Simulation summary

crystal & space group & theory & remark & ΔE$_{mix}$ vs. P21/m LaCN$_2$F and P21/m LaCN$_2$Cl [meV/atom] \\
\hline
monoclinic La$_2$C$_2$N$_4$ClF & Pm & AM05 & doubtful: the cell and its end members may not have kept one structure & 41.42 \\